Simulation summary

YHBrI [P-3m1, no. 164], sheet, 3 layers; HSE06+D3 (remark: doubtful); CBM depth below vacuum 2.43 eV
YSbS3(010) slab [P21/m, no. 11], 6.1 Å film; vdW-DF3-opt1; CBM depth below vacuum 4.57 eV
SnFe2PbO6(110) slab [Pmn21, no. 31], 8.9 Å film; HSE06 (remark: not the ground state; doubtful); CBM depth below vacuum 5.13 eV
AlGaSe3, neutral Al-on-Ga antisite defect (Al_Ga) in a sheet, 60-atom cell; HISS; CBM depth below vacuum 3.79 eV